Formula; Space group; Theory; Remark; Result
orthorhombic NbAsS; Immm; rev-vdW-DF2; without LO-TO splitting; highest Γ-point phonon frequency 315 cm^-1
trigonal ZrHf2Se4Te2; P3m1; DFT (PBEsol); -; electronic DOS in a window of about ±0.2 eV centered on the Fermi energy 0.213 states/eV per atom